First-principles data

In4AlN2Sb3 (R3m, rhombohedral) (cell parameters taken from In4AlN2As3) was studied in DFT-HSE06 (remark: doubtful), where its electronic DOS in a window of about ±0.2 eV centered on the Fermi energy equals 0.119 states/eV per atom. Within DFT-r2SCAN, Rh2Co3Ni (C2/m, monoclinic) (+1% uniaxial strain parallel to [001]) is found to have an electronic DOS in a window of about ±0.2 eV centered on the Fermi energy of 0.851 states/eV per atom, a spin polarization near the Fermi level of -58.38 %, a highest spin moment of any atom of 2.090 μ_B, a strain energy of 0.630 meV/atom and a uniaxial stress (tension positive) of 1.785 GPa. Y3NbRu4 (P4/mmm, tetragonal) was studied in WC (remark: doubtful), where its electronic DOS in a window of about ±0.2 eV centered on the Fermi energy equals 0.464 states/eV per atom. YHfAl (P4/nmm) was studied in optB88-vdW, where its electronic DOS in a window of about ±0.2 eV centered on the Fermi energy equals 1.056 states/eV per atom. PdGe (P213, cubic) was studied in DFT-HSE06 (remark: doubtful: the average over energy may be far from the value at the Fermi level itself, and can even change the other way), where its electronic DOS in a window of about ±0.2 eV centered on the Fermi energy equals 0.225 states/eV per atom. Within DFT-PBEsol, SrMn2C2 (I4/mmm, tetragonal) (remark: doubtful: it relaxed to a cell whose proportions differ from the given one's by over 8%) is found to have an electronic DOS in a window of about ±0.2 eV centered on the Fermi energy of 0.703 states/eV per atom, a spin polarization near the Fermi level of -10.31 %, a G_VRH of 66.65 GPa, an aggregate Young's modulus Y (VRH) of 167.6 GPa, an elastic stiffness coefficient c11 of 290.0 GPa and an elastic stiffness coefficient c12 of 67.91 GPa. Rh2CdHg3 (Cmmm, orthorhombic) (-1.5% uniaxial strain parallel to [010]) was studied in vdW-DF-cx, where its electronic DOS in a window of about ±0.2 eV centered on the Fermi energy equals 0.386 states/eV per atom. Zr2Ti2CoIrSi4 (C222, orthorhombic) was studied in BEEF-vdW, where its electronic DOS in a window of about ±0.2 eV centered on the Fermi energy equals 0.721 states/eV per atom, its spin polarization near the Fermi level equals 1.22 % and its highest spin moment of any atom equals 0.868 μ_B. Nb4C3N (P4/mmm, tetragonal) (cell parameters taken from Hf4C3N) was studied in vdW-DF-cx, where its electronic DOS in a window of about ±0.2 eV centered on the Fermi energy equals 0.464 states/eV per atom. Within r2SCAN+rVV10, TaNb2VC4 (P3m1) is found to have an electronic DOS in a window of about ±0.2 eV centered on the Fermi energy of 0.627 states/eV per atom. Within DFT-HSE06, Ta2Co (I4/mcm) is found to have an electronic DOS in a window of about ±0.2 eV centered on the Fermi energy of 0.642 states/eV per atom. Ru7Ir (Fmm2) was studied in DFT-HSE06, where its electronic DOS in a window of about ±0.2 eV centered on the Fermi energy equals 0.629 states/eV per atom.